Simulation summary

Q: What does HSE06 ΔSCF on r²SCAN+rVV10 geometries give for a surface O atom (bonded to 3 Hf, and to Mo of the adsorbate; 1.2 Å below the adsorbate-free surface's top heavy atom) beside intact adsorbed Mo(NtBu)2(NMe2)2 on hydroxylated (-111) face of monoclinic-phase HfO2 bearing 2.3 terminal and 2.3 bridging OH groups per square nanometer (coverage 0.57 per nm²) (remark: its lab check passed, but had no case like this)?
A: The core-level O 1s binding energy (from the vacuum level of the adsorbate-free surface, calibrated to one measured line) is 534.70 eV and the core-level O 1s binding-energy shift (relative to the substrate's own line) is -0.50 eV.